First-principles data

fcc Cu(001) / Al-terminated L12 Al3Sc(001) junction, listed from the bottom up, matched at 13:5 surface cells, strained by up to 0.1%, each crystal's close-packed rows turned from the last one's by 15° by r2SCAN meta-GGA (remark: an idealized interface) => net Bader charge per area of the lower Cu -7.3 e/nm², net Bader charge per area of the upper Al3Sc 7.3 e/nm²